amorphous InGaZnO4 cooled from the melt at 270 K/ps, O atom (bonded to 1 In, 2 Ga and 1 Zn; 3.36 Å from the defect) at interstitial H (charge +1; as a hydroxyl; nearest metals Ga at 2.4 Å, Zn at 2.5 Å, Zn at 2.6 Å, In at 2.9 Å and Zn at 2.9 Å) by r2SCAN (remark: not checked against measurements; a learned potential made the glass; includes a lasting rearrangement of the glass; without the cell's charged background, about 0.2 eV higher per unit of positive charge; with the core hole its sign may differ) -> initial-state O 1s core-level binding energy shift relative to the O average in the defect-free film 0.74 eV, initial-state O 1s core-level binding energy shift relative to the same atom in the defect-free structure 0.03 eV